Calculated properties

We ran r2SCAN on W3Mn3C (No. 123) and found that its average volume per atom is 12.9 Å^3/atom.